DFT results

Q: What does G₀W₀@r2SCAN give for InSiTe3 (R-3) (start: r²SCAN, carriers: electrons)?
A: The me* (G0W0, lightest direction) is 0.34 m₀, the largest principal electron effective mass (G₀W₀) is 0.57 m₀, the assured m*_DOS,e (G₀W₀) is 0.52 m₀, the electron Fermi-surface complexity factor from one-shot GW is 6.4 and the assured Fermi surface complexity factor for electrons from G0W0 is 1.2.